Calculated properties

Compound; Symmetry; Theory; Density [g/cm³]; Mean distance to the nearest neighbour [Å]; Lattice constant a [Å]; Lattice constant c [Å]; Mean distance from the In site to its 6 nearest neighbours [Å]
LiInSn2O6; R3; r2SCAN; 6.471; 2.051; 5.347; 14.15; 2.184